DFT results

Crystal; Case; Method; Au 6s weight in the excess-electron MO of the relaxed anion [%]; RMS radius of the excess-electron orbital in the relaxed anion [Å]
gaseous Au(N2); name: (dinitrogen)gold; ωB97M-V//ωB97X-D3(BJ); 100; 2.0